First-principles data

We ran r²SCAN on Na2NiTeO6 (P-31c) and found that its band gap E$_g$ neglecting spin-orbit coupling (r2SCAN) is 1.75 eV.
We ran r²SCAN on monoclinic C$_{12}$H$_{10}$Cl$_2$Cu$_2$N$_2$ (P2$_1$/c) and found that its band gap E$_g$ neglecting spin-orbit coupling (r2SCAN) is 0.83 eV.
When monoclinic PdC$_4$N$_2$H$_6$Br$_2$ (P2$_1$/c) is calculated with r²SCAN, the band gap E$_g$ neglecting spin-orbit coupling (r2SCAN) is 2.40 eV.
We ran r²SCAN on AgInF4 (C2/c) and found that its band gap E$_g$ neglecting spin-orbit coupling (r2SCAN) is 1.46 eV.
When C10H4N2S4 (P21/c) is calculated with r²SCAN, the band gap E$_g$ neglecting spin-orbit coupling (r2SCAN) is 2.44 eV.
We ran r²SCAN on rhombohedral BiCl$_6$Na$_2$Tl (R3) and found that its band gap E$_g$ neglecting spin-orbit coupling (r2SCAN) is 4.07 eV.
We ran r²SCAN on monoclinic Be$_2$F$_5$Fr (C2) and found that its band gap E$_g$ neglecting spin-orbit coupling (r2SCAN) is 7.60 eV.
When rhombohedral Ac$_2$PaS$_6$Tl (R3) is calculated with r²SCAN, the band gap E$_g$ neglecting spin-orbit coupling (r2SCAN) is 1.55 eV.
We ran r²SCAN on triclinic C$_{13}$H$_9$AlBCl$_6$N (P$\bar{1}$) and found that its band gap E$_g$ neglecting spin-orbit coupling (r2SCAN) is 1.93 eV.
We ran r²SCAN on rhombohedral B$_2$BaS$_4$ (R$\bar{3}$c) and found that its band gap E$_g$ neglecting spin-orbit coupling (r2SCAN) is 3.22 eV.
When monoclinic CdCsRbSn (P2$_1$/m) is calculated with r²SCAN, the band gap E$_g$ neglecting spin-orbit coupling (r2SCAN) is 0.43 eV.
When Li5GaO4 (Pbca) is calculated with r²SCAN, the band gap E$_g$ neglecting spin-orbit coupling (r2SCAN) is 4.62 eV.
We ran r²SCAN on BeSe (P4/nmm) and found that its band gap E$_g$ neglecting spin-orbit coupling (r2SCAN) is 3.20 eV. In the lab, BeSe (adamantine, F-43m) shows a band gap of 4.3 eV (300 K).
When hexagonal K$_2$O$_3$Pd (P6$_3$/mcm) is calculated with r²SCAN, the band gap E$_g$ neglecting spin-orbit coupling (r2SCAN) is 1.92 eV.
We ran r²SCAN on tetragonal Cl$_4$RbSnTl (I4mm) and found that its band gap E$_g$ neglecting spin-orbit coupling (r2SCAN) is 1.64 eV.
When AcOI (P4/nmm) is calculated with r²SCAN, the band gap E$_g$ neglecting spin-orbit coupling (r2SCAN) is 4.28 eV.
When rhombohedral Ca$_3$MoO$_6$ (R$\bar{3}$) is calculated with r²SCAN, the band gap E$_g$ neglecting spin-orbit coupling (r2SCAN) is 2.99 eV.
When triclinic H$_3$O$_5$Tc (P1) is calculated with r²SCAN, the band gap E$_g$ neglecting spin-orbit coupling (r2SCAN) is 3.60 eV.
We ran r²SCAN on Ba9Sc2Si6O24 (R-3) and found that its band gap E$_g$ neglecting spin-orbit coupling (r2SCAN) is 4.99 eV.
We ran r²SCAN on monoclinic C$_6$H$_6$AgNO$_4$ (P2$_1$/c) and found that its band gap E$_g$ neglecting spin-orbit coupling (r2SCAN) is 2.01 eV.
We ran r²SCAN on monoclinic Ca$_5$Cl$_5$Ga (C2/m) and found that its band gap E$_g$ neglecting spin-orbit coupling (r2SCAN) is 0.65 eV.
We ran r²SCAN on triclinic C$_{21}$H$_{16}$OS (P$\bar{1}$) and found that its band gap E$_g$ neglecting spin-orbit coupling (r2SCAN) is 2.77 eV.
We ran r²SCAN on monoclinic CsGeLaSe$_4$ (P2$_1$) and found that its band gap E$_g$ neglecting spin-orbit coupling (r2SCAN) is 2.07 eV.
When cubic F$_6$LiLuRb$_2$ (Fm$\bar{3}$m) is calculated with r²SCAN, the band gap E$_g$ neglecting spin-orbit coupling (r2SCAN) is 7.15 eV.
When rhombohedral BaCs$_2$O$_6$Se$_2$ (R$\bar{3}$m) is calculated with r²SCAN, the band gap E$_g$ neglecting spin-orbit coupling (r2SCAN) is 4.67 eV.
When orthorhombic ZnC$_4$N$_4$H$_2$S$_6$ (Pbcn) is calculated with r²SCAN, the band gap E$_g$ neglecting spin-orbit coupling (r2SCAN) is 2.57 eV.
We ran r²SCAN on trigonal LuO$_6$Rb$_3$Sb$_2$ (P$\bar{3}$m1) and found that its band gap E$_g$ neglecting spin-orbit coupling (r2SCAN) is 3.03 eV.
We ran r²SCAN on Ra2LuBiO6 (Fm-3m) and found that its band gap E$_g$ neglecting spin-orbit coupling (r2SCAN) is 2.07 eV.
We ran r²SCAN on triclinic In$_2$STe$_3$Zn (P1) and found that its band gap E$_g$ neglecting spin-orbit coupling (r2SCAN) is 1.35 eV.
We ran r²SCAN on monoclinic AcAl$_3$CaO$_7$ (P2$_1$) and found that its band gap E$_g$ neglecting spin-orbit coupling (r2SCAN) is 4.75 eV.
We ran r²SCAN on triclinic C$_8$H$_6$O$_4$S$_2$W (P$\bar{1}$) and found that its band gap E$_g$ neglecting spin-orbit coupling (r2SCAN) is 1.98 eV.
We ran r²SCAN on C7H8O4 (P21/c) and found that its band gap E$_g$ neglecting spin-orbit coupling (r2SCAN) is 4.76 eV.